First-principles data

compound & symmetry & functional & result \\
\hline
CdHf & #129 & optB86b-vdW & D$_{calc}$ 11.51 g cm⁻³; energy above the lowest-energy combination of other phases -11 meV atom⁻¹; density of states at the Fermi level 0.62 per eV per atom \\
CuCd2GaTe4 & I-42m & r²SCAN+rVV10 & D$_{calc}$ 5.90 g cm⁻³; energy above the lowest-energy combination of other phases 24 meV atom⁻¹; cohesive energy 2.87 eV per atom \\
CuO$_{2}$SeSr$_{2}$ & #123 & r2SCAN meta-GGA & D$_{calc}$ 5.46 g cm⁻³; energy above the lowest-energy combination of other phases 24 meV atom⁻¹; cohesive energy 4.70 eV per atom \\
ScNi3Si2 & P6/mmm & r2SCAN meta-GGA & D$_{calc}$ 5.97 g cm⁻³; energy above the lowest-energy combination of other phases 52 meV atom⁻¹; cohesive energy 5.26 eV per atom; density of states at the Fermi level 0.59 per eV per atom \\